Calculated properties

With r²SCAN, we obtain for Ca3PtSi3 (C2/m) a C46 of 11.6 GPa. Calculations on tetragonal MgHfWO6 (P42nm, no. 102) with r²SCAN yield a C11 of 250 GPa, a C12 of 163 GPa, a C13 of 116 GPa, a C33 of 392 GPa, a C44 of 89.8 GPa and a C66 of 180 GPa. With r²SCAN, we obtain for Sc4Pt3Cu (R-3m) a C11 of 202 GPa, a C12 of 106 GPa, a C13 of 99.7 GPa, a C33 of 204 GPa, a C44 of 42.4 GPa and a C14 of -7.7 GPa. Calculations on monoclinic C6H6Cl2KNO3S (P21/c, no. 14) with r2SCAN+rVV10 yield a C11 of 41.3 GPa, a C12 of 10.9 GPa, a C13 of 11.3 GPa, a C22 of 21.2 GPa, a C23 of 8.9 GPa and a C33 of 29.5 GPa. With r2SCAN+rVV10, we obtain for monoclinic Ba2GaSnN (P21/m, no. 11) a C46 of -0.5 GPa. With r2SCAN+U, we obtain for triclinic AgMo3O4(PO4)3 (P-1, no. 2) a C24 of 19.9 GPa, a C25 of -0.9 GPa, a C26 of -9.6 GPa, a C34 of 2.9 GPa, a C35 of 5.4 GPa and a C36 of -2.5 GPa. Calculations on orthorhombic LaY3Te4 (Cmmm, no. 65) with r2SCAN+rVV10 yield a C11 of 102 GPa, a C12 of 15.6 GPa, a C13 of 82.1 GPa, a C22 of 169 GPa, a C23 of 15.6 GPa and a C33 of 101 GPa. Calculations on hexagonal Ba2PdAuBi2 (P-6m2, no. 187) with r2SCAN+rVV10 yield a C11 of 99.0 GPa, a C12 of 61.2 GPa, a C13 of 22.7 GPa, a C33 of 61.0 GPa and a C44 of 22.1 GPa. With r²SCAN, we obtain for orthorhombic Sc6Rh5Zn (Immm, no. 71) a C44 of 55.5 GPa, a C55 of 37.9 GPa and a C66 of 55.1 GPa. Calculations on orthorhombic Fe3Co (Cmcm, no. 63) with r²SCAN yield a C44 of 75.6 GPa, a C55 of 128 GPa and a C66 of 131 GPa. Calculations on monoclinic KN3O4 (P21/c, no. 14) with r²SCAN yield a C44 of 6.6 GPa, a C55 of 6.5 GPa, a C66 of 13.9 GPa, a C15 of 2.9 GPa, a C25 of -1.6 GPa and a C35 of 2.9 GPa. Calculations on Zr2GeSb (R-3m) with r²SCAN yield a C11 of 173 GPa, a C12 of 57.0 GPa, a C13 of 83.3 GPa, a C33 of 160 GPa, a C44 of 85.4 GPa and a C14 of 33.4 GPa.